1. Fe5Ni2Ir [I4/mmm]: r²SCAN shear modulus of elasticity 76.9 GPa, Young's modulus 204 GPa, Poisson's ratio (μ) 0.33, crystallographic density D_x 10 g cm⁻³, hydrostatic bulk modulus 198 GPa, universal anisotropy index (5G_V/G_R + K_V/K_R − 6) 1.4
2. YbMoO4Cl [P-1]: r²SCAN magnetization M 0.14 μB per atom
3. orthorhombic iridium hexafluoride: r²SCAN+rVV10 mean Ir spin magnetic moment including the spin polarization it induces 3 μ_B
4. Al6Am4PoO12 [I-43m]: r²SCAN intraband plasma frequency 0.27 eV, rms Fermi velocity ⟨v_F²⟩^(1/2) 1.71 ×10⁵ m/s, current spin polarization -97 %